Calculated properties

r2SCAN run on BAs (space group F-43m), (111) slab, 19.3 Å slab, cut between atomic planes 2.07 Å apart, with B outermost on one side and As on the other, reconstructed in a cell of 3.38 × 5.86 Å, on the side cut with B outermost, for the B atom 0.66 Å below the outermost atom (remark: may depend on the slab's thickness) finished: Bader effective charge Q = 0.08 e, d_min(B-B) = 1.639 angstrom